{"formula": "LaRh2As", "sg": "Cmcm", "xc": "r2SCAN meta-GGA", "mean interband ε″ (800–2500 nm)": 30}
{"formula": "tetragonal Y2MgZrN", "sg": "P4/mmm", "xc": "r2SCAN meta-GGA", "mean interband ε″ (800–2500 nm)": 19}